## Cs2SbCl7 (Fm-3m)
r2SCAN+rVV10 shifted to the HSE06 gap results
α at 589 nm (direct transitions only): 42 per μm
ideal PCE at 0.5 μm absorber thickness (direct transitions only): 18.0 %

## LiTaOsGe (F-43m)
r2SCAN shifted to the HSE06 gap results
α at 589 nm (direct transitions only): 0.00 per μm
ideal PCE at 0.5 μm absorber thickness (direct transitions only): 8.2 %